Simulation summary

formula; symmetry; system; functional; remark; result
Mn at the Σ3 STGB (boundary plane (111), tilt axis [11̄0]) in bcc Mo; -; 1.45 solute atoms/nm²; PBEsol; the same calculation in r2SCAN missed its lab check; segregation energy from its most stable site in bulk Mo (negative if bound) (most stable site) -1.13 eV
AlN; -; O_N defect, charge 0, spin 1/2, about Cs symmetry, nucleus: Al with 1 O at 1.85 Å and 3 N at 1.86 to 1.89 Å, 3.21 Å from the atom with the most spin; DD-PBE0 on HSE06 geometries; "this charge is never the stable one; the isotropic part lacks core polarization"; "isotropic ²⁷Al hyperfine coupling a 24.5 MHz; axial ²⁷Al hyperfine coupling b (A∥ = a + 2b) 1.68 MHz"
hydroxylated α-cristobalite SiO₂(101) (single silanols, 4.9 OH/nm²); -; "N atom (in C8H21HfN2O; bonded to 2 C and Hf; one of 2 alike) of the adsorbed product of the step O-Hf(NEt2)3* + H2O → O-Hf(NEt2)2(OH)* + HNEt2 (earlier: Hf(NEt2)4 binds at O-H and loses NEt2 as HNEt2), adsorption density 0.61 nm⁻²"; PBEsol ΔSCF on r2SCAN+rVV10 geometries; "not checked against measurements; the product may have lower forms"; core-level N 1s binding-energy shift (relative to N bonded to 2 C and Hf in gaseous Hf(NEt2)4) 0.11 eV
NH₂NH adsorbed on O-precovered Ru(0001) with 11.8 O atoms per nm²; -; slab area 1.02 × 10⁻¹⁴ cm² per cell; RPBE//rev-vdW-DF2; the same calculation in rev-vdW-DF2 missed its lab check on clean surfaces; "formation energy (against NH3(g) and H2(g)) 1.85 eV; change in adsorption energy from the clean surface (positive if weaker) 0.76 eV"
4H-SiC; P63mc; O on C's site next to P on Si's site, 4H polytype, charge +2, spin 1/2, on the hexagonal site of C and the quasi-cubic site of Si, about Cs symmetry, nucleus: O with 3 Si at 1.84 Å, part of the defect, 2.62 Å from the atom with the most spin; r2SCAN on HSE06 geometries; -; "quadrupole coupling eQVzz/h of ¹⁷O 6.13 MHz; net spin on the atom (in its Voronoi cell) 0.086 electrons"
orthorhombic Al₂Ti; Cmmm, no. 65; Vac_Al defect, a < b setting; PBEsol + transition-state theory with r2SCAN vibrations; the same calculation in r2SCAN missed its lab check on diffusion in compounds; log10 of the defect's own diffusion coefficient in cm²/s at 300 °C (along b) -14.7
cathodic half-reaction converting [MnF₂(H₂O)₄]⁺ to neutral [MnF₂(H₂O)₄] in aqueous media; -; -; r2SCAN-D4/SMD//B3LYP-D4 with 12 explicit outer waters; the method's mean absolute error on like measurements is 0.30 V; standard reduction potential vs SHE 0.51 V
hexagonal TiSi₂; P6₂22, no. 180; slip by 1/3[21̄1̄0] on the (011̄0) plane, d = 0.66 Å between the atomic planes on either side of the cut; RPBE on r2SCAN geometries; not checked against measurements; unstable stacking fault energy (relaxed only along the normal) 1999 mJ/m²
wurtzite-type Al₀.₆₇Sc₀.₃₃N(0001) capacitor with Ti-terminated TiN(111) electrodes at zero bias; -; idealized single-domain stack with sharp interfaces, film of 16 cation planes with minority cations ordered in zigzag chains, its in-plane lattice imposed on TiN (NaCl prototype); PBEsol on r2SCAN+rVV10 geometries; "the same calculation in HSE06 missed its lab check; the electrode is strained by up to 5.6%"; "electron barrier (interface that the polarization points away from) 0.48 eV; electron barrier (interface that the polarization points toward) 1.46 eV; hole barrier (interface that the polarization points away from) 2.38 eV; hole barrier (interface that the polarization points toward) 1.39 eV"
a shorted capacitor of wurtzite AlN (0001) between C-ended TaC(111) electrodes; -; 8 cation planes thick, rock-salt TaC strained to fit the film, abrupt single-domain model, at the interface that the polarization points toward; r2SCAN+rVV10; not checked against measurements; "areal density of contacts from the film's Al to the electrode's C 12.0 per nm²; shortest length of contacts from the film's Al to the electrode's C 1.99 Å; mean length of contacts from the film's Al to the electrode's C 1.99 Å"
bare Cu(111) surface; -; "reaction MoCl5 → MoCl4* + Cl* at a full inhibitor layer of butylphosphonic acid (bound by BuPO3H2 → PC4H10O3* + ½ H2; 5.4 per nm²), 1.48 nm² slab cell, gas phase at 10 Pa"; transition-state theory on rev-vdW-DF2//r2SCAN+rVV10; "not checked against measurements; a higher saddle may lie on the way; a lower path may exist; from a constrained structure, not a true saddle; the inhibitors move aside, over an unknown barrier; the top may be a constrained point on the way into the layer; with estimated vibrations"; log10 of the reverse rate constant in s⁻¹ (400 °C) 5.4
hydrogen interstitial defect in amorphous In-Ga-Zn oxide of metal composition In:Ga:Zn = 10:1:1; -; mean over sites, Fermi level at the conduction band minimum, against ½H₂; r2SCAN; "a learned potential made the glass; not checked against measurements; some of its traps are shallow in r2SCAN, and may ionise in a larger cell"; formation energy (charge -1) 1.12 eV
surface reaction CHNH₂_ads → NH₂_ads + CH_ads at the Hf/N-terminated (100) surface of HfN; -; -; r2SCAN+rVV10//rev-vdW-DF2; "the same calculation in rev-vdW-DF2 missed its lab check; the program warned about an electronic state"; activation barrier from the adsorbed reactant 1.02 eV
O at the Σ9 (114)[1-10] symmetric tilt grain boundary in fcc Rh; -; one solute atom per 1.23 nm²; PBEsol; the same calculation in r2SCAN missed its lab check; segregation energy from an interstitial site in bulk Rh (negative if bound) (most stable site) -1.30 eV
wurtzite Ga0.75Sc0.25N with Y on 2.08% of the cation sites; -; stress-free, one quasi-random Ga35Sc12YN48 cell, uniform polarization reversal through the layered hexagonal structure; PBEsol; -; spontaneous polarization (half the charge switched along c) 119.9 μC/cm²
S substituting for Sc at the Σ5 (310)[001] symmetric tilt grain boundary in L12 Al3Sc; -; substituting for Sc 2.4 Å from the boundary plane, one solute atom per 1.06 nm²; r2SCAN; "not checked against measurements; the solute relaxes over 1 Å off that site"; segregation energy from a substitutional site in bulk Al3Sc (negative if bound) -1.55 eV
attack of NH₃(aq) that breaks the Si–N bond of Si(OH)₃-N(SiH₃)₂ (a cluster representing silicon nitride); -; associative pathway, 3 additional explicit waters, etchant concentration 1 mol/L; LC-ωPBE-D3(BJ)/SMD//B3LYP-D4; "this method missed its lab check; the change with temperature is unreliable; ωB97M-V's Si-N barriers are far below those from measured etch rates"; log10 of the Eyring rate per bond in s⁻¹ (80 °C, 1 mol/L of etchant) -6.0
gas-phase dissociative ionization e⁻ + SiH2(OSiMe3) → SiH(OSiMe3)⁺ + H + 2 e⁻; -; -; CCSD(T)//ωB97X-D3(BJ); not checked against measurements; thermochemical threshold energy at 0 K 10.44 eV
N(CH₃)₂ adlayer on the Si-terminated TaSi₂(101̄2) surface; -; slab area 1.53 × 10⁻¹⁴ cm² per cell; r2SCAN+rVV10//rev-vdW-DF2; not checked against measurements; "mean formation energy per adsorbate (0.7 per nm², against CH4(g), NH3(g) and H2(g)) 0.73 eV; mean formation energy per adsorbate (1.3 per nm², against CH4(g), NH3(g) and H2(g)) 0.77 eV; mean formation energy per adsorbate (2.0 per nm², against CH4(g), NH3(g) and H2(g)) 0.79 eV; mean formation energy per adsorbate (2.6 per nm², against CH4(g), NH3(g) and H2(g)) 0.95 eV; mean formation energy per adsorbate (3.9 per nm², against CH4(g), NH3(g) and H2(g)) 1.12 eV"
wurtzite-type Al₀.₆₇Sc₀.₃₃N with magnesium substituted on 2.08% and hafnium on 2.08% of the cation sites; -; fully relaxed, single Al₃₀Sc₁₆HfMgN₄₈ SQS, single domain; PBEsol; not checked against measurements; "piezoelectric constant e33 2.81 C/m²; piezoelectric constant e31 -0.77 C/m²; piezoelectric constant e15 -0.24 C/m²; piezoelectric constant e31,f of a clamped film -2.91 C/m²"
F_O defect in amorphous InGaZnO₄; -; O site with initial bond lengths O–In = 2.06, 2.21, 2.24 Å and O–Zn = 2.16 Å; HSE06; "a learned potential made the glass; not checked against measurements; one site in one model"; "reaction energy of filling the O vacancy (negative if favourable) (from ½F2, charge 0 when empty and +1 when filled, Fermi level at the conduction band minimum) -4.05 eV; reaction energy of filling the O vacancy (negative if favourable) (from ½F2, charge +2 when empty and +1 when filled, Fermi level at the conduction band minimum) -5.08 eV"
gaseous Ni(C5Me5)2; -; -; PBE0-D3(BJ); -; "Ni-C distance (centre to ligand) 2.169 Å; intrinsic atomic orbital charge on the central Ni 1.12 e; Bader charge on the central Ni 0.80 e"
monoclinic HfO2; P21/c; F on O's site, on the O site with 3 Hf neighbours at a mean 2.08 Å, net spin 0 μB at charge +1 and 1 μB at charge 0; DD-r2SCAN; -; "mass-weighted displacement ΔQ between the charge states (+1/0) 2.46 amu^½ Å; largest displacement of an atom between the charge states (+1/0) 0.20 Å"
gas-phase ion-pair formation e⁻ + ReO3Me → ReO2Me⁺ + O⁻ + e⁻; -; -; PBE0-D3(BJ)//ωB97X-D3(BJ); not checked against measurements; thermochemical threshold energy at 0 K 14.01 eV